{"formula": "C_Si in WSi2(112) (tetragonal phase, Si termination, depth 4.4 Å)", "xc": "rev-vdW-DF2", "remark": "this method missed its lab check on pure metals", "E_sub (C from CH4(g) − 2 H2(g), Si to Si(s)) [eV]": 4.42}
{"formula": "P in place of one Pt atom 4.0 Å below the Si-terminated PtSi(011) surface", "case": "axes b < a < c", "xc": "BEEF-vdW on rescaled rev-vdW-DF2 geometries", "remark": "the same calculation in rev-vdW-DF2 missed its lab check on pure metals", "reaction energy of P-for-Pt substitution by PH3 gas, with 3/2 H2(g) and solid Pt as by-products [eV]": 2.37}
{"formula": "Ta-substituted C54-TiSi2(111) (Si-terminated, one Si → Ta, site depth 0.6 Å)", "case": "cell edges a₀ < b₀ < c₀", "xc": "RPBE on rescaled rev-vdW-DF2 geometries", "remark": "the same calculation in rev-vdW-DF2 missed its lab check on pure metals; the clean surface is partly reconstructed", "reaction energy ΔE for host + Ta(s) → Ta-substituted host + Si(s) [eV]": 2.23, "energy of the impurity at this site relative to the same kind of site 4.4 Å deep (negative means more stable here) [eV]": 0.74}
{"formula": "Sb_Al defect 2.1 Å beneath the Al/Ni-terminated (110) surface of NiAl", "xc": "rev-vdW-DF2", "remark": "this method missed its lab check on pure metals", "reaction energy of Sb-for-Al substitution by SbH3 gas, with 3/2 H2(g) and solid Al as by-products [eV]": 0.42, "energy of the impurity at this site relative to the same kind of site 4.2 Å deep (negative means more stable here) [eV]": -0.21}
{"formula": "N in place of one Pt atom 2.3 Å below the Pt(111) surface", "case": "N relaxes off the site", "xc": "BEEF-vdW on rescaled rev-vdW-DF2 geometries", "remark": "the same calculation in rev-vdW-DF2 missed its lab check on pure metals; metastable, as the impurity lies over 1 eV lower away from the site", "reaction energy of N-for-Pt substitution by NH3 gas, with 3/2 H2(g) and solid Pt as by-products [eV]": 3.17, "energy of the impurity at this site relative to the same kind of site 4.6 Å deep (negative means more stable here) [eV]": -0.12}
{"formula": "single Ge-for-Ru substitution in the uppermost atomic plane of Ru(0001)", "xc": "RPBE on rescaled rev-vdW-DF2 geometries", "remark": "the same calculation in rev-vdW-DF2 missed its lab check on pure metals", "reaction energy ΔE for host + Ge(s) → Ge-substituted host + Ru(s) [eV]": -1.39, "energy of the impurity at this site relative to the same kind of site 4.2 Å deep (negative means more stable here) [eV]": -1.68}
{"formula": "Sb_Al defect 4.3 Å beneath the Al/Rh-terminated (110) surface of RhAl", "xc": "r2SCAN+rVV10 on rescaled rev-vdW-DF2 geometries", "remark": "the same calculation in rev-vdW-DF2 missed its lab check on pure metals", "reaction energy of Sb-for-Al substitution by SbH3 gas, with 3/2 H2(g) and solid Al as by-products [eV]": 1.56}
{"formula": "Cu placed in a single Ti vacancy 1.3 Å below the γ-TiAl(110) surface with Al termination", "case": "4-atom cell indexing", "xc": "rev-vdW-DF2", "remark": "this method missed its lab check on pure metals", "reaction energy ΔE for host + Cu(s) → Cu-substituted host + Ti(s) [eV]": 0.55, "energy of the impurity at this site relative to the same kind of site 4.2 Å deep (negative means more stable here) [eV]": 0.02}
{"formula": "Ti replacing one Rh atom at a depth of 0.8 Å in Si-terminated RhSi(011) (MnP structure)", "case": "shortest axis b, longest axis c", "xc": "RPBE on rescaled rev-vdW-DF2 geometries", "remark": "the same calculation in rev-vdW-DF2 missed its lab check on pure metals", "reaction energy ΔE for host + Ti(s) → Ti-substituted host + Rh(s) [eV]": 1.19, "energy of the impurity at this site relative to the same kind of site 3.3 Å deep (negative means more stable here) [eV]": 0.33}
{"formula": "single B-for-Rh substitution in the uppermost atomic plane of Rh(111)", "case": "structural relaxation displaces boron from the site", "xc": "r2SCAN+rVV10 on rescaled rev-vdW-DF2 geometries", "remark": "the same calculation in rev-vdW-DF2 missed its lab check on pure metals; the slab may have a lower magnetic state", "reaction energy of B-for-Rh substitution by BH3 gas, with 3/2 H2(g) and solid Rh as by-products [eV]": -0.60, "energy of the impurity at this site relative to the same kind of site 4.3 Å deep (negative means more stable here) [eV]": -0.86}
{"formula": "single Ru-for-Mo substitution 1.7 Å deep in the Si-terminated (10-11) slab of hexagonal MoSi2", "xc": "r2SCAN+rVV10 on rescaled rev-vdW-DF2 geometries", "remark": "the same calculation in rev-vdW-DF2 missed its lab check on pure metals", "reaction energy ΔE for host + Ru(s) → Ru-substituted host + Mo(s) [eV]": -0.12, "energy of the impurity at this site relative to the same kind of site 4.6 Å deep (negative means more stable here) [eV]": -0.26}
{"formula": "substitutional Ru on the Ni site 0.7 Å below the Ni-terminated δ-Ni2Si(100) surface", "case": "shortest axis b, longest axis c", "xc": "RPBE on rescaled rev-vdW-DF2 geometries", "remark": "the same calculation in rev-vdW-DF2 missed its lab check on pure metals; the clean slab may be magnetic", "E_f(Ru_Ni) vs. solid Ru and FM bulk Ni [eV]": 0.65}
{"formula": "Si on Ta's site in amorphous Ta4N", "case": "mean over sites", "xc": "PBEsol on r2SCAN geometries", "remark": "not checked against measurements; a learned potential made the glass", "site-substitution energy against elemental bulk Si and Ta [eV]": -0.01}
{"formula": "Si-terminated TaSi2(10-12) slab with Zn substituted at one Si site 0.4 Å below the surface", "xc": "rev-vdW-DF2", "remark": "this method missed its lab check on pure metals", "reaction energy ΔE for host + Zn(s) → Zn-substituted host + Si(s) [eV]": 0.63, "energy of the impurity at this site relative to the same kind of site 4.2 Å deep (negative means more stable here) [eV]": -0.38}
{"formula": "Mo(321) (stepped surface) with Pt on one top-plane Mo site", "xc": "r2SCAN+rVV10 on rescaled rev-vdW-DF2 geometries", "remark": "the same calculation in rev-vdW-DF2 missed its lab check on pure metals", "reaction energy ΔE for host + Pt(s) → Pt-substituted host + Mo(s) [eV]": -1.25, "energy of the impurity at this site relative to the same kind of site 4.0 Å deep (negative means more stable here) [eV]": -1.54}
{"formula": "single Cu-for-Sc substitution 2.6 Å under the mixed Al–Sc termination of Al3Sc(111)", "xc": "RPBE on rescaled rev-vdW-DF2 geometries", "remark": "the same calculation in rev-vdW-DF2 missed its lab check on pure metals", "reaction energy ΔE for host + Cu(s) → Cu-substituted host + Sc(s) [eV]": 1.90, "energy of the impurity at this site relative to the same kind of site 4.9 Å deep (negative means more stable here) [eV]": -0.44}
{"formula": "single Ru-for-Si substitution 1.9 Å under the mixed Co–Si termination of CoSi2(110)", "xc": "rev-vdW-DF2", "remark": "this method missed its lab check on pure metals", "reaction energy ΔE for host + Ru(s) → Ru-substituted host + Si(s) [eV]": 0.95, "energy of the impurity at this site relative to the same kind of site 3.8 Å deep (negative means more stable here) [eV]": 0.10}
{"formula": "P incorporated at one Si lattice site in the surface plane of NiSi(111) with mixed Ni–Si termination", "case": "shortest axis b, longest axis c", "xc": "r2SCAN+rVV10 on rescaled rev-vdW-DF2 geometries", "remark": "the same calculation in rev-vdW-DF2 missed its lab check on pure metals", "reaction energy of P-for-Si substitution by PH3 gas, with 3/2 H2(g) and solid Si as by-products [eV]": -0.72, "energy of the impurity at this site relative to the same kind of site 4.9 Å deep (negative means more stable here) [eV]": -0.68}
{"formula": "Pt_Al defect 4.2 Å beneath the Al/Ru-terminated (110) surface of RuAl", "xc": "rev-vdW-DF2", "remark": "this method missed its lab check on pure metals", "reaction energy ΔE for host + Pt(s) → Pt-substituted host + Al(s) [eV]": 1.71}
{"formula": "single copper solute atom on a substitutional site 4.4 Å below the (111) surface of iridium", "xc": "BEEF-vdW on rescaled rev-vdW-DF2 geometries", "remark": "the same calculation in rev-vdW-DF2 missed its lab check on pure metals", "reaction energy ΔE for host + Cu(s) → Cu-substituted host + Ir(s) [eV]": 0.63}
{"formula": "single fluorine solute atom on a substitutional site 3.1 Å below the (100) surface of tungsten", "case": "structural relaxation displaces fluorine from the site", "xc": "rev-vdW-DF2", "remark": "this method missed its lab check on pure metals", "formation energy of substitutional F on the W site relative to HF(g) − 1/2 H2(g) and W(s) [eV]": 4.42, "energy of the impurity at this site relative to the same kind of site 4.6 Å deep (negative means more stable here) [eV]": -0.53}
{"formula": "Ru in place of one Ni atom in the top plane of the ferromagnetic Ni(111) surface", "xc": "r2SCAN+rVV10 on rescaled rev-vdW-DF2 geometries", "remark": "the same calculation in rev-vdW-DF2 missed its lab check on pure metals", "E_f(Ru_Ni) vs. solid Ru and FM bulk Ni [eV]": 0.52, "energy of the impurity at this site relative to the same kind of site 4.0 Å deep (negative means more stable here) [eV]": 0.05}
{"formula": "F_Ti in Al3Ti(110) (Al-terminated, site depth 4.0 Å)", "case": "structural relaxation displaces fluorine from the site", "xc": "r2SCAN+rVV10 on rescaled rev-vdW-DF2 geometries", "remark": "the same calculation in rev-vdW-DF2 missed its lab check on pure metals", "formation energy of substitutional F on the Ti site relative to HF(g) − 1/2 H2(g) and Ti(s) [eV]": 1.86}
{"formula": "one In-for-Al substitution 4.7 Å deep in θ-CuAl2(001) with Al termination", "xc": "BEEF-vdW on rescaled rev-vdW-DF2 geometries", "remark": "the same calculation in rev-vdW-DF2 missed its lab check on pure metals", "reaction energy of In-for-Al substitution by InH3 gas, with 3/2 H2(g) and solid Al as by-products [eV]": -1.27}